Mo$_{2}$S$_{2}$SeTe (No. 6), two-dimensional crystal, N = 2 layers by r2SCAN+D3(BJ) (remark: doubtful) → VBM depth below vacuum 4.59 eV
MgMnF$_{4}$ (No. 15), (110) facet, slab thickness = 9.2 Å by PBEsol → VBM depth below vacuum 5.27 eV
CrTiCN (No. 2), neutral $\mathrm{C_{N}}$, 32-atom cell, μ$_{i}$ = μ$_{i}$(pure element) by r2SCAN (remark: doubtful: it includes the strain energy of another functional's geometry) → formation enthalpy 3.07 eV
Ti3Cu2O (P4132), Ni substituting for Cu, 1 in 8 by r2SCAN → unit-cell edge length a 6.681 Å, avg. dopant–NN distance (12 neighbors) 2.687 Å, relative variation of the volume per atom -0.417 %
Ti$_{4}$AuGaC$_{2}$ (No. 187) by v2-sregTM (remark: doubtful: the average over energy may be far from the value at the Fermi level itself, and can even change the other way) → DOS within ~0.4 eV of E$_{F}$ 0.569 states/eV per atom
Ga$_{2}$AlP$_{2}$As (No. 156), neutral $\mathrm{P_{As}}$ (next to 1 Al and 3 Ga), calculated in a cell of 36 atoms by evGW0@r2SCAN → calculated largest energy gap near the Fermi level 1.994 eV, calculated electronic gap between occupied and empty levels 1.994 eV
KInO$_{2}$ (No. 166), $\mathrm{Zn_{In}}$, 1 of 7 replaced by PBEsol+D3(BJ) (remark: doubtful: it includes the strain energy of another functional's geometry) → ΔE$_{sub}$ 2.78 eV
TaSn$_{2}$ (No. 180), (0001) facet, slab thickness = 9.8 Å by r2SCAN+SOC → DOS within ~0.2 eV of E$_{F}$ 0.790 states/eV per atom
Ta$_{5}$Pd (No. 123), (110) facet, slab thickness = 9.3 Å by PET-OMAD-S (machine-learned potential) → γ$_{surf}$ 2.47 J m-2
Pb$_{5}$S$_{3}$SeTe (No. 44), (100) facet, slab thickness = 4.3 Å by LDA → electron affinity (EA) 3.68 eV
NbWSi2C4 (P3m1), (11-20) surface, 4.7 Å film by r2SCAN → work function φ 4.33 eV
silver indium selenide (AgInSe$_{2}$) (No. 166), $\mathrm{Tl_{In}}$, 1 of 7 replaced by r2SCAN → unit-cell edge length a 3.985 Å, avg. dopant–NN distance (6 neighbors) 2.906 Å, relative variation of the volume per atom 0.419 %